{"formula": "intermetallic TiAgZn", "sg": "P6_3/mmc, hexagonal", "xc": "r2SCAN meta-GGA", "magnetic moment per atom [μB per atom]": 0.00}
{"formula": "CaAgSeF", "sg": "P4/nmm, tetragonal", "xc": "AFQMC on cohesion (with the RPA's size correction)", "E_coh (AFQMC) [eV atom⁻¹]": 4.18, "relative correlation contribution to the cohesive energy [%]": 33}
{"formula": "Cs2PtP2", "sg": "Cmcm", "xc": "DFT (PBE)", "density ρ [g/cm^3]": 5.22, "energy relative to the most stable decomposition products [meV/atom]": 258, "cohesive energy per atom [eV atom⁻¹]": 3.09, "density of states at the Fermi energy [per eV per atom]": 0.88}
{"formula": "KVO(SO4)2", "sg": "P2_12_12_1, orthorhombic", "xc": "r2SCAN meta-GGA", "calculated energy band gap [eV]": 1.95}